{"compound": "Sc4AuAg2Al", "space_group": "R-3m", "method": "BEEF-vdW", "enthalpy of formation [eV/atom]": -0.42}
{"compound": "LaNiSnGe2", "space_group": "I4mm", "method": "SevenNet-l3i5 (machine-learned potential)", "enthalpy of formation [eV/atom]": -0.59}
{"compound": "Ti2PdAuGa4", "space_group": "Amm2", "method": "GGA-PBEsol", "enthalpy of formation [eV/atom]": -0.43}
{"compound": "C10H12Sb2O4", "space_group": "P-1", "method": "r²SCAN+D3(BJ)-ATM", "enthalpy of formation [eV/atom]": -0.21}
{"compound": "TiMnTe8", "space_group": "P422", "method": "r²SCAN", "enthalpy of formation [eV/atom]": -0.26}
{"compound": "IrB2", "space_group": "Pmmn", "method": "optPBE-vdW", "enthalpy of formation [eV/atom]": -0.06}
{"compound": "Ca3W2N6", "space_group": "I4/mmm", "method": "r²SCAN", "enthalpy of formation [eV/atom]": -1.13}
{"compound": "Sc3HfAg4", "space_group": "I4/mmm", "system": "I4/mmm ordered phase, 50% dissimilar pairs", "method": "GGA-PBEsol", "enthalpy of formation [eV/atom]": -0.20}
{"compound": "In2Se", "space_group": "Pnnm", "method": "GGA-PBEsol", "enthalpy of formation [eV/atom]": -0.23}
{"compound": "ScMo2AlIn3", "space_group": "Cmmm", "system": "Cmmm ordered phase, 25% dissimilar pairs", "method": "PET-OMat-S (machine-learned potential)", "enthalpy of formation [eV/atom]": -0.02}
{"compound": "CdBe3S3Te", "space_group": "R3m", "method": "r²SCAN", "enthalpy of formation [eV/atom]": -0.82}
{"compound": "Gd3Al5O12", "space_group": "Ia-3d", "method": "GGA-PBEsol", "enthalpy of formation [eV/atom]": -3.30}